Simulation summary

* MoP in P-6m2, free-standing 0.65 nm thick (11-20) film, 4 atomic layers, 300 K, current along [0001]: PBEsol on rescaled r²SCAN geometries (remark: not checked against measurements) Sharvin conductance per width G$_{Sh}$/W at a Fermi-level offset of -0.2 eV 6.86 G₀/nm, Sharvin conductance per width G$_{Sh}$/W at a Fermi-level offset of -0.1 eV 6.03 G₀/nm, Sharvin conductance per width G$_{Sh}$/W at a Fermi-level offset of +0.1 eV 5.45 G₀/nm, Sharvin conductance per width G$_{Sh}$/W at a Fermi-level offset of +0.2 eV 5.77 G₀/nm
* copper in Fm$\bar{3}$m, unsupported (110) film with a thickness of 0.76 nm, made, 6-atomic-layer slab, ordered N adsorption on the top side at a coverage of 5.5 × 10¹⁴ atoms/cm², conduction along [001] at 300 K: r²SCAN (remark: not checked against measurements; the adsorbed layer is unstable against desorbing as molecules) Sharvin conductance per width G$_{Sh}$/W at a Fermi-level offset of -0.2 eV 6.12 G₀/nm, Sharvin conductance per width G$_{Sh}$/W at a Fermi-level offset of -0.1 eV 5.64 G₀/nm, Sharvin conductance per width G$_{Sh}$/W at a Fermi-level offset of +0.1 eV 4.99 G₀/nm, Sharvin conductance per width G$_{Sh}$/W at a Fermi-level offset of +0.2 eV 5.81 G₀/nm
* rhodium in Fm$\bar{3}$m, unsupported (110) film with a thickness of 0.67 nm, made, 5-atomic-layer slab, ordered O adsorption on the top side at a coverage of 9.8 × 10¹⁴ atoms/cm², conduction along [1$\bar{1}$0] at 300 K: r²SCAN (remark: not checked against measurements; magnetic here, unlike the bulk, perhaps spuriously; functionals differ widely on its moments) Sharvin conductance per width G$_{Sh}$/W at a Fermi-level offset of -0.2 eV 13.1 G₀/nm, Sharvin conductance per width G$_{Sh}$/W at a Fermi-level offset of -0.1 eV 12.1 G₀/nm, Sharvin conductance per width G$_{Sh}$/W at a Fermi-level offset of +0.1 eV 11.2 G₀/nm, Sharvin conductance per width G$_{Sh}$/W at a Fermi-level offset of +0.2 eV 11.1 G₀/nm
* iridium in Fm$\bar{3}$m, unsupported (100) film with a thickness of 2.31 nm, made, 12 atomic layers thick, [011] transport direction, T = 300 K: RPBE on rescaled r²SCAN geometries (remark: not checked against measurements) Sharvin conductance per width G$_{Sh}$/W at a Fermi-level offset of -0.2 eV 46.8 G₀/nm, Sharvin conductance per width G$_{Sh}$/W at a Fermi-level offset of -0.1 eV 46.2 G₀/nm, Sharvin conductance per width G$_{Sh}$/W at a Fermi-level offset of +0.1 eV 50.0 G₀/nm, Sharvin conductance per width G$_{Sh}$/W at a Fermi-level offset of +0.2 eV 50.0 G₀/nm
* copper dialuminide in I4/mcm, unsupported (110) film with a thickness of 0.99 nm, made, 9 atomic layers, symmetric Al termination, as-cut d$_{12}$ = 1.35 Å to the subsurface Al layer, T = 300 K, I ∥ [1$\bar{1}$$\bar{1}$]: PBEsol on rescaled r²SCAN geometries (remark: not checked against measurements) ballistic Landauer conductance per width 12.4 G₀/nm, area-specific ballistic conductance G$_{bal}$/A 0.969 ×10¹⁵ S/m², ballistic G/A as a fraction of the bulk value 0.986, electrical conductivity normalized to the bulk value for the same constant relaxation time 0.781
* nickel monoaluminide in Pm$\bar{3}$m, unsupported (111) film with a thickness of 0.74 nm, made, conduction along [1$\bar{2}$1] at 300 K, 9 layers of atoms, each face ending in aluminum: RPBE on rescaled r²SCAN geometries (remark: not checked against measurements) Sharvin conductance per width G$_{Sh}$/W at a Fermi-level offset of -0.2 eV 9.32 G₀/nm, Sharvin conductance per width G$_{Sh}$/W at a Fermi-level offset of -0.1 eV 9.24 G₀/nm, Sharvin conductance per width G$_{Sh}$/W at a Fermi-level offset of +0.1 eV 9.42 G₀/nm, Sharvin conductance per width G$_{Sh}$/W at a Fermi-level offset of +0.2 eV 8.75 G₀/nm
* cobalt disilicide in Fm$\bar{3}$m, unsupported (110) film with a thickness of 1.13 nm, made, 6-atomic-layer slab, ordered F adsorption on the top side at a coverage of 5 × 10¹⁴ atoms/cm², conduction along [001] at 300 K: RPBE on rescaled r²SCAN geometries (remark: not checked against measurements) ballistic Landauer conductance per width 5.69 G₀/nm, area-specific ballistic conductance G$_{bal}$/A 0.386 ×10¹⁵ S/m², ballistic G/A as a fraction of the bulk value 0.490, electrical conductivity normalized to the bulk value for the same constant relaxation time 0.192, ballistic conductance normalized to the clean-film value in the same crystallographic direction 1.05
* titanium disilicide in Fddd, unsupported (001) film with a thickness of 0.64 nm, made, axes chosen so that a < b < c, 3-atomic-layer slab, ordered nitrogen overlayer on the upper surface, coverage 5.1 atoms nm⁻², 300 K, current in the [100] direction: RPBE on rescaled r²SCAN geometries (remark: not checked against measurements) ballistic Landauer conductance per width 3.04 G₀/nm, area-specific ballistic conductance G$_{bal}$/A 0.365 ×10¹⁵ S/m², ballistic G/A as a fraction of the bulk value 0.551, electrical conductivity normalized to the bulk value for the same constant relaxation time 0.319, ballistic conductance normalized to the clean-film value in the same crystallographic direction 0.587
* rhodium aluminide in Pm$\bar{3}$m, unsupported (100) film with a thickness of 1.94 nm, made, conduction along [011] at 300 K, 13 layers of atoms, each face ending in aluminum: PBEsol on rescaled r²SCAN geometries (remark: not checked against measurements) ballistic Landauer conductance per width 14.8 G₀/nm, area-specific ballistic conductance G$_{bal}$/A 0.592 ×10¹⁵ S/m², ballistic G/A as a fraction of the bulk value 1.40, electrical conductivity normalized to the bulk value for the same constant relaxation time 0.979, majority-spin fraction of the ballistic conductance 58 %
* ruthenium in P6$_3$/mmc, unsupported (0001) film with a thickness of 1.07 nm, made, 5-atomic-layer slab, ordered F adsorption on the top side at a coverage of 7.9 × 10¹⁴ atoms/cm², conduction along [1$\bar{1}$00] at 300 K: PBEsol on rescaled r²SCAN geometries (remark: not checked against measurements) ballistic Landauer conductance per width 20.4 G₀/nm, area-specific ballistic conductance G$_{bal}$/A 1.49 ×10¹⁵ S/m², ballistic G/A as a fraction of the bulk value 1.05, electrical conductivity normalized to the bulk value for the same constant relaxation time 0.789, ballistic conductance normalized to the clean-film value in the same crystallographic direction 0.836
* osmium in P6$_3$/mmc, unsupported (11$\bar{2}$0) film with a thickness of 0.69 nm, made, 5 atomic layers thick, [0001] transport direction, T = 300 K: r²SCAN (remark: not checked against measurements) Sharvin conductance per width G$_{Sh}$/W at a Fermi-level offset of -0.2 eV 11.7 G₀/nm, Sharvin conductance per width G$_{Sh}$/W at a Fermi-level offset of -0.1 eV 12.6 G₀/nm, Sharvin conductance per width G$_{Sh}$/W at a Fermi-level offset of +0.1 eV 11.0 G₀/nm, Sharvin conductance per width G$_{Sh}$/W at a Fermi-level offset of +0.2 eV 11.0 G₀/nm
* cobalt aluminide in Pm$\bar{3}$m, unsupported (110) film with a thickness of 1.2 nm, made, 6-atomic-layer slab, ordered N adsorption on the top side at a coverage of 8.9 × 10¹⁴ atoms/cm², conduction along [001] at 300 K: r²SCAN on rescaled PBEsol geometries (remark: not checked against measurements) Sharvin conductance per width G$_{Sh}$/W at a Fermi-level offset of -0.2 eV 9.62 G₀/nm, Sharvin conductance per width G$_{Sh}$/W at a Fermi-level offset of -0.1 eV 8.59 G₀/nm, Sharvin conductance per width G$_{Sh}$/W at a Fermi-level offset of +0.1 eV 7.51 G₀/nm, Sharvin conductance per width G$_{Sh}$/W at a Fermi-level offset of +0.2 eV 7.71 G₀/nm
* scandium trialuminide in Pm$\bar{3}$m, unsupported (100) film with a thickness of 1.02 nm, made, 5 atomic planes, Al termination on each side, ordered F adsorption on the top surface at 6 atoms nm⁻², [010] transport at 300 K: PBEsol on rescaled r²SCAN geometries (remark: not checked against measurements) ballistic Landauer conductance per width 5.66 G₀/nm, area-specific ballistic conductance G$_{bal}$/A 0.431 ×10¹⁵ S/m², ballistic G/A as a fraction of the bulk value 0.737, electrical conductivity normalized to the bulk value for the same constant relaxation time 0.483, ballistic conductance normalized to the clean-film value in the same crystallographic direction 0.820
* molybdenum in Im$\bar{3}$m, unsupported (100) film with a thickness of 1.1 nm, made, 7 atomic layers thick, [001] transport direction, T = 300 K: r²SCAN (remark: not checked against measurements; magnetic here, unlike the bulk, perhaps spuriously; functionals differ widely on its moments) ballistic Landauer conductance per width 12.6 G₀/nm, area-specific ballistic conductance G$_{bal}$/A 0.883 ×10¹⁵ S/m², ballistic G/A as a fraction of the bulk value 0.717, electrical conductivity normalized to the bulk value for the same constant relaxation time 0.425, majority-spin fraction of the ballistic conductance 57 %
* aluminum in Fm$\bar{3}$m, unsupported (100) film with a thickness of 1.2 nm, made, 6 atomic layers thick, [011] transport direction, T = 300 K: r²SCAN (remark: not checked against measurements) ballistic Landauer conductance per width 20.6 G₀/nm, area-specific ballistic conductance G$_{bal}$/A 1.34 ×10¹⁵ S/m², ballistic G/A as a fraction of the bulk value 0.973, electrical conductivity normalized to the bulk value for the same constant relaxation time 0.920
* molybdenum disilicide in I4/mmm, unsupported (001) film with a thickness of 0.78 nm, made, conduction along [010] at 300 K, slab of 6 atomic layers cleaved to leave Si 1.29 Å above the underlying Mo plane on each face, ordered array of 9.7 H adatoms per nm² on the upper face: PBEsol on rescaled r²SCAN geometries (remark: not checked against measurements) ballistic Landauer conductance per width 7.48 G₀/nm, area-specific ballistic conductance G$_{bal}$/A 0.743 ×10¹⁵ S/m², ballistic G/A as a fraction of the bulk value 6.31, electrical conductivity normalized to the bulk value for the same constant relaxation time 3.67